DFT results

At the r2SCAN+rVV10 level, recoil-free γ-ray resonance absorption by iridium-193 in TiIrTe4 (P2/m) shows a quadrupole splitting (Ir) of 2.03 mm/s, a field gradient Vzz (Ir) of 13.2 ×10²¹ V/m² and a field gradient's asymmetry (Ir) of 0.01.